Calculated properties

- ZnCl + H → Zn + HCl (all species adsorbed on Cu(111)): r2SCAN+rVV10//rev-vdW-DF2 (remark: the same calculation in rev-vdW-DF2 missed its lab check) activation barrier with respect to the separately adsorbed reactants 1.70 eV
- barium-doped HfO₂, monoclinic P21/c polymorph, 3.12% cation-site substitution, 1.56% of O sites vacant as compensation, clamped to the polar phase's (111) plane at +2% biaxial strain, in its own lowest orientation, one quasi-random Hf31BaO63 cell: PBEsol (remark: not checked against measurements) theoretical bandgap (counting any defect levels) 3.9 eV
- methyl-functionalized amorphous SiO₂ (model of SiOCH) with 2.8 Si-CH₃/nm² and 1.4 OH/nm², reaction O-H* + Ru(PhEt)(Et-chd) → O-Ru(PhEt)(Et-chd·H)* (Ru(PhEt)(Et-chd) = (1-ethyl-1,4-cyclohexadiene)(ethylbenzene)ruthenium) at a full inhibitor layer of (dimethylamino)trimethylsilane (bound by SiMe3(NMe2) + H* → SiC3H9* + C2H7N; 0.7 per nm²), 1.45 nm² cell, gas at 10 Pa: transition-state theory on ωB97M-V//r2SCAN+rVV10 (remark: not checked against measurements; a spectator ligand has slipped on or left its metal; crowded by its periodic images; one patch of a glass that a learned potential made; the product can fall back, so it assumes a further step that takes 1 s; the slab may have a lower form; with estimated vibrations) lg(r_net / s⁻¹) per site, competing pathways excluded, T = 150 °C -21.3, lg(r_net / s⁻¹) per site, competing pathways excluded, T = 250 °C -17.7, lg(r_net / s⁻¹) per site, competing pathways excluded, T = 350 °C -15.5
- gas-phase dissociative ionization e⁻ + TaMeCl2 → TaMeCl⁺ + Cl + 2 e⁻: PBE0-D3(BJ)//ωB97X-D3(BJ) (remark: not checked against measurements; a ground state's spin is unsure) thermochemical threshold at 0 K 12.06 eV
- dissociation step H₂(a) → 2 H(a) over Mo(110) with a Cp ligand density of 2.3 nm⁻², 1.75 nm² cell: harmonic transition-state theory on r2SCAN+rVV10//rev-vdW-DF2 (remark: the same calculation in rev-vdW-DF2 missed its lab check on clean surfaces' barriers; an adsorbed state may be short-lived) decadic logarithm of the forward rate coefficient in s⁻¹ at 200 °C 13.0, decadic logarithm of the forward rate coefficient in s⁻¹ at 300 °C 13.1, decadic logarithm of the forward rate coefficient in s⁻¹ at 400 °C 13.1
- AlN in the NaCl (B1) structure containing 33.3% calcium and 16.7% vanadium on the metal sites, stress-free, one quasi-random Al24Ca16V8N48 cell: r2SCAN+rVV10 average Bader charge of Al 2.48 e, average Bader charge of V 1.96 e, average Bader charge of Ca 1.43 e, average Bader charge of N -2.04 e
- Zn in place of one Si atom 2.7 Å below the Si-terminated hexagonal MoSi2(10-11) surface: rev-vdW-DF2 (remark: this method missed its lab check on pure metals) substitution energy of Zn for Si relative to bulk Zn and bulk Si 0.85 eV, E_seg (vs. equivalent site 4.5 Å deep, negative when this site is preferred) -0.03 eV
- Si(100) 2×1 with both atoms of every dimer bearing one H, and Cl in place of 5.1 H per nm², removal of one surface atom as SiCl(g), 1.18 nm² cell: RPBE//r2SCAN+rVV10 (remark: not checked against measurements; an upper bound) removal energy of the most easily removed site found, with surface species providing any ligands 5.10 eV
- bare Ru(0001) surface, reaction C3H7ClSi* → C3H7* + ClSi* at a full inhibitor layer of trichloro(propyl)silane (bound by Si(nPr)Cl3 → SiC3H7Cl* + 2 Cl*; 1.3 per nm²), 1.57 nm² cell: r2SCAN+rVV10 (remark: this method missed its lab check on layers' densities and losses; the products may lie far above their lowest places) E_rxn, adsorbed final state 0.27 eV
- dissociative electron attachment to gas-phase SiFI₂ yielding I⁻ and SiFI: ωB97M-V//ωB97X-D3(BJ) (remark: not checked against measurements) thermochemical threshold at 0 K -1.73 eV
- amorphous InGaZnO4, O atom (neighbours Ga at 1.86 Å (which has 4 O), Ga at 1.87 Å (4 O), Ga at 2.05 Å (5 O), Zn at 2.17 Å (4 O)), defect-free, quenched sample 7, 1 eV broadening, energy scale calibrated to ZnO's measured peak: r2SCAN with half a core hole (remark: not checked against measurements; a learned potential made the glass) O K-edge absorption cross section at the 1st of 2 peaks 1.20 Mb, absolute height of the 2nd of 2 peaks in the oxygen K-edge absorption spectrum 1.13 Mb
- β-silicon nitride in P6₃/m, tantalum on the silicon site, charge 0, spin 1/2, about Cs symmetry, nucleus: Si with 4 N at 1.73 to 1.74 Å, 4.59 Å from the atom with the most spin: HSE06 (remark: the isotropic part lacks core polarization) ²⁹Si isotropic hf coupling (Axx + Ayy + Azz)/3 -19.4 MHz, ²⁹Si anisotropic HFCC A_aniso (A∥ = A_iso + 2A_aniso) -1.32 MHz
- monoclinic hafnium oxide, nitrogen on the oxygen site, in its lowest form at each charge: HSE06 (remark: the supercell may bias an open shell's anisotropy; not checked against measurements) lowest diagonal component of the elastic dipole tensor in its principal axes, for charge state +2 and a Fermi level at the valence band edge (positive if it swells the crystal) 0.2 eV, middle principal elastic dipole moment at charge +2, Fermi level at VBM (sign convention: positive expands the crystal) 5.0 eV, largest eigenvalue of the defect force-dipole tensor at charge +2, with the Fermi level at the valence band edge (positive when the defect expands the lattice) 10.2 eV
- zinc blende AlN with Mg on 8.33% of the cation sites and Hf on 8.33% of the cation sites, stress-free, one quasi-random Al40Mg4Hf4N48 cell: r2SCAN+rVV10 effective coordination number of aluminum 4.0, mean bond length at Al sites 1.898 angstrom, effective coordination number of hafnium 4.0, mean bond length at Hf sites 2.029 angstrom, effective coordination number of magnesium 4.0, mean bond length at Mg sites 2.052 angstrom
- interstitial H near the interface of amorphous HfO2 on amorphous InGaZnO4, 1.0 Å into the amorphous InGaZnO4 from interface 1, bonded to 1 O at charge +1, bonded to 1 In + 1 Zn at charge -1, Fermi level at the VBM of amorphous InGaZnO4, against H2 molecules: r²SCAN (remark: one site in one model; not checked against measurements) formation energy of the defect with charge q = +1 -2.29 eV, formation energy of the defect with charge q = -1 2.93 eV
- the gas-phase ion-pair formation e⁻ + SiH2Et → SiHEt⁺ + H⁻ + e⁻: B2GP-PLYP-D3(BJ)//ωB97X-D3(BJ) (remark: not checked against measurements) thermochemical threshold at 0 K 10.36 eV
- an isolated pair of neutral C and Mn atoms, lowest electronic state found, relative to the separate atoms: scalar-relativistic r2SCAN (remark: not checked against measurements) energy relative to the separated atoms at R = 0.35 Å 883.1 eV, energy relative to the separated atoms at R = 0.4 Å 633.5 eV, energy relative to the separated atoms at R = 0.45 Å 464.2 eV, energy relative to the separated atoms at R = 0.5 Å 340.9 eV, energy relative to the separated atoms at R = 0.6 Å 182.5 eV, energy relative to the separated atoms at R = 0.7 Å 98.50 eV
- reaction Al(CH3)3* → Al(CH3)2* + CH3* on Al-terminated RuAl(100) precovered with 6.5 CH3 per nm², 1.07 nm² cell: r2SCAN+rVV10//rev-vdW-DF2 (remark: the same calculation in rev-vdW-DF2 missed its lab check on clean surfaces' barriers; the layer rearranges into a higher form than its reference, and a lower one may exist; only an estimate, as no saddle converged) forward activation barrier from the adsorbed reactant 1.30 eV, ETS relative to the gas-phase reactant 0.70 eV
- H–C pair (neutral atoms, isolated), lowest electronic state found, relative to the separate atoms: scalar-relativistic PBE0 (remark: not checked against measurements) energy relative to the separated atoms at R = 0.6 Å 9.491 eV, energy relative to the separated atoms at R = 0.7 Å 2.889 eV, energy relative to the separated atoms at R = 0.8 Å -0.659 eV, energy relative to the separated atoms at R = 0.9 Å -2.484 eV
- wurtzite-structure Al₀.₇₅Sc₀.₂₅N with 6.25% cation-site occupancy by silicon and 2.08% charge-compensating metal-site vacancies, (0001) film at +1% biaxial strain, one quasi-random Al32Sc12Si3N48 cell: LDA (remark: the same calculation in r2SCAN+rVV10 missed its lab check) piezoelectric coupling coefficient kt^2 25.1 %
- the gas-phase dissociative electron attachment e⁻ + SiCl(NMe2) → Si(NMe2)⁻ + Cl: PBE0-D3(BJ)//ωB97X-D3(BJ) (remark: not checked against measurements; a ground state's spin is unsure) thermochemical threshold at 0 K 4.22 eV
- elementary step *BCl → *B + *Cl on Ir(111): harmonic transition-state theory on rev-vdW-DF2 (remark: this method missed its lab check on barriers) decadic logarithm of the forward rate coefficient in s⁻¹ at 200 °C -1.1, decadic logarithm of the forward rate coefficient in s⁻¹ at 300 °C 1.3, decadic logarithm of the forward rate coefficient in s⁻¹ at 400 °C 2.9, base-10 logarithm of the per-site reverse rate constant in s⁻¹ at 300 °C and unit coverages 7.2
- substitutional defect Cu_Se in an unsupported 2H-WSe₂ sheet one monolayer thick: HSE06 (remark: such values missed their lab check) charge-state transition level (0/+) referenced to the VBM 0.60 eV, charge-state transition level (0/+) under the CBM 1.47 eV, charge-state transition energy E(+1/0) on the absolute vacuum scale -4.87 eV, charge-state transition level (−/0) referenced to the VBM 1.57 eV, charge-state transition level (−/0) under the CBM 0.51 eV, charge-state transition energy E(0/-1) on the absolute vacuum scale -3.91 eV
- corundum (alumina), copper on the aluminum site, neutral, 2 unpaired electrons, averaged over directions: r2SCAN + T-matrix and Boltzmann transport (remark: this method missed its lab check; leaves out scattering by the defect's spin or reorientation) κ_lat(300 K) at a defect concentration of 1×10¹⁷ cm⁻³ 39.5 W m⁻¹ K⁻¹, kL (300 K, defect conc. 1e18 cm⁻³) 39.5 W m⁻¹ K⁻¹, 300 K lattice thermal conductivity at a defect density of 1E19 cm-3 38.9 W m⁻¹ K⁻¹, κph (T = 300 K, N_def = 1 × 10²⁰ cm⁻³) 34.6 W m⁻¹ K⁻¹, phononic thermal conductivity at 300 K with 1 × 10²¹ defects per cubic centimetre 22.4 W m⁻¹ K⁻¹
- the gas-phase dissociative electron attachment e⁻ + InMe(iPr) → In(iPr) + CH3⁻: r2SCAN-D4//ωB97X-D3(BJ) (remark: not checked against measurements) thermochemical threshold at 0 K 1.29 eV
- tantalum in Im-3m, suspended (110)-oriented film, 1.87 nm in thickness,, 8 atomic layers, 300 K, current along [1-1-1]: PBEsol + non-self-consistent spin-orbit coupling on rescaled r2SCAN geometries (remark: not checked against measurements) Sharvin conductance per unit width 32.6 G₀/nm, ballistic conductance per unit cross-sectional area 1.36 ×10¹⁵ S/m², (G_bal/A)/(G_bal/A)_bulk 0.749, CRTA conductivity divided by the bulk value at identical τ 0.587
- gallium nitride, lead on the gallium site, in its lowest form at each charge: r²SCAN (remark: not checked against measurements) lowest diagonal component of the elastic dipole tensor in its principal axes, for charge state +1 and a Fermi level at the valence band edge (positive if it swells the crystal) 11.1 eV, middle principal elastic dipole moment at charge +1, Fermi level at VBM (sign convention: positive expands the crystal) 14.2 eV, largest eigenvalue of the defect force-dipole tensor at charge +1, with the Fermi level at the valence band edge (positive when the defect expands the lattice) 14.2 eV
- amorphous carbon-doped silicon oxide (SiCOH) with a methyl/Si molar ratio of one third (represented by Si₃₀C₁₀O₅₅H₃₀), one Kr atom, at one cell's lowest site, centred 2.62 Å from the nearest atom of the undisturbed glass, closest contact Kr to H 2.92 Å: PBE0-D3(BJ) on r2SCAN+rVV10 geometries (remark: not checked against measurements; the glass is a bond-switching model) incorporation energy E_inc (free-gas reference, negative means bound) -0.23 eV
- near-interface Ga dangling bond backed by three N, SiO₂ on the polar faces of GaN, 0.7 Å into the GaN from interface 1, the Ga face, (0001), of GaN against SiO2, total charge 0, reaction: Ga-H + HF → Ga-F + H2: HISS (remark: one path at one site in one model; the H2 is bound to the site; an end point may not be fully relaxed; the path dips below its end; not checked against measurements) reaction energy ΔEr (EFS − EIS) -0.68 eV
- cubic BAs in F-43m, S on As's site, charge +1, no free-carrier scattering, 1e20 defects/cm³: r2SCAN + T-matrix and Boltzmann transport (remark: this method missed its lab check on dopants that give free carriers) average inverse relaxation time for phonon-defect scattering at 1.5 THz 0.082 ns⁻¹, average inverse relaxation time for phonon-defect scattering at 2 THz 0.25 ns⁻¹, average inverse relaxation time for phonon-defect scattering at 3 THz 1.3 ns⁻¹, average inverse relaxation time for phonon-defect scattering at 4 THz 5.1 ns⁻¹, average inverse relaxation time for phonon-defect scattering at 6 THz 35 ns⁻¹, average inverse relaxation time for phonon-defect scattering at 8 THz 53 ns⁻¹
- (211) twin boundary in C54-structured TiSi₂, with a the shortest axis and c the longest: RPBE (remark: not checked against measurements) grain boundary formation energy 1.505 J m-2
- gadolinium-doped Al₀.₆₇Sc₀.₃₃N, hexagonal BN-like polymorph with planarity enforced, 16.7% cation-site doping, stress-free, one quasi-random Al24Sc16Gd8N48 cell: r2SCAN+rVV10 effective coordination number of nitrogen 4.1, mean bond length at N sites 2.057 angstrom